With r2SCAN, we obtain for Cd1 Cu2 Se1 Sn1 Te3 [Aem2, #39] an E_f of -0.31 eV atom⁻¹. Calculations on Au2Ga2S3Te [C2] with LDA yield an E_f of -0.34 eV atom⁻¹. Calculations on an atomically thin sheet of Bi1 Ge1 Sb1 Te4 with SCAN+rVV10 (remark: doubtful: it includes the strain energy of another functional's geometry) yield an E_f of -0.04 eV atom⁻¹. With WC, we obtain for rhombohedral AgBiSe2 [R-3m] (remark: doubtful: it includes the strain energy of another functional's geometry) an E_f of -0.27 eV atom⁻¹. When AgBiSe2 (P-3m1) is measured, the formation enthalpy is -94.1 kJ/mol (298 K, EMF). With LDA, we obtain for Al1 Ga1 N5 Sc3 [Imm2, #44] (remark: doubtful: it includes the strain energy of another functional's geometry) an E_f of -1.92 eV atom⁻¹. Calculations on Mn2Co4AlGe [R-3m] with HSE06 (remark: doubtful) yield an E_f of -0.27 eV atom⁻¹. With TPSS, we obtain for Ti2NbB4 [Immm] (remark: doubtful: it includes the strain energy of another functional's geometry) an E_f of -0.95 eV atom⁻¹. With PBEsol, we obtain for Al2 As1 B1 P2 [I-4m2, #119] an E_f of -0.22 eV atom⁻¹.